| compound | case | functional | remark | rigid separation energy of neutral SiF from the surface (no atoms relaxed) [eV] |
|---|---|---|---|---|
| F-modified Si(100) (5.1 F atoms/nm² added to the clean p(2×2) buckled-dimer surface) | recoil ejection of SiF from the surface, kick along the outward normal to the group SiF as a whole, which has 3 Si-Si bonds to the surface and whose Si lies 1.51 Å below the highest atom, 1.18 nm² cell at 0 K | RPBE on r2SCAN geometries | the same calculation in r2SCAN missed its lab check on differences between elements' cohesive energies | 5.35 |